Computed values

| formula | symmetry | functional | remark | energy relative to the P-3m1 phase [meV per atom] |
|---|---|---|---|---|
| NiAs-type MgTe | - | PET-OMat-S+D3(BJ) (machine-learned potential) | - | -88.97 |
| Zn2InSb2 | Fmm2 | LDA | doubtful: it includes the strain energy of another functional's geometry | 46.18 |